[hybrid DFT (HSE06)] Zn2AuBaSi (I4mm), Al substituting for Zn, substituted fraction x = 1/10: energy of substitution = -0.28 eV